formula & space group & theory & result \\
\hline
LaPb2RbCl8 & #47 & r²SCAN+rVV10 & c-axis electron effective mass 0.40 mₑ; a-axis electron effective mass 0.43 mₑ; electron effective mass along b 1.1 mₑ \\
Mg3FeCr8O16 & P1 & r²SCAN+U & electron effective mass in a direction tilted 4 degrees from the a axis 1.4 mₑ; me* at 11° from the (010) plane normal 5.1 mₑ; out-of-plane (⊥ ab) electron effective mass m* 12 mₑ \\